Calculated properties

r2SCAN+U gives Ca4NiCo3Si8O24 (P1, no. 1) an electron DOS effective mass of 31 m_e, a conduction-band effective DOS at room temperature of 4.4e+21 cm⁻³, an energy difference from the first conduction band to the next with the same spin of 0.00 eV, a mh* of 19 m_e, a hole density-of-states effective mass of 8.6 m_e and a 300 K effective density of valence-band states NV of 6.3e+20 cm⁻³.
r2SCAN+rVV10 predicts that Sr3Pm2UP6 (C2/m, no. 12) has an electron DOS effective mass of 8.3 m_e, a conduction-band effective DOS at room temperature of 6e+20 cm⁻³, a gap to the next-higher conduction band of 0.10 eV, a mh* of 1.2 m_e, a hole density-of-states effective mass of 3.3 m_e and a 300 K effective density of valence-band states NV of 1.5e+20 cm⁻³.
r2SCAN meta-GGA predicts that Ag3NbO4 (C2/c) has an electron DOS effective mass of 2.5 m_e, a conduction-band effective DOS at room temperature of 1e+20 cm⁻³, a gap to the next-higher conduction band of 0.70 eV, a mh* of 1.9 m_e, a hole density-of-states effective mass of 3.6 m_e and a 300 K effective density of valence-band states NV of 1.7e+20 cm⁻³.
r2SCAN meta-GGA predicts that EuMgF4 (Cmcm, no. 63) has an electron DOS effective mass of 0.36 m_e, a conduction-band effective DOS at room temperature of 5.4e+18 cm⁻³, an energy difference from the first conduction band to the next with the same spin of 1.85 eV, an exchange splitting between the conduction band minima of the two spin channels of 0.48 eV, a hole density-of-states effective mass of 30 m_e and a 300 K effective density of valence-band states NV of 4.1e+21 cm⁻³.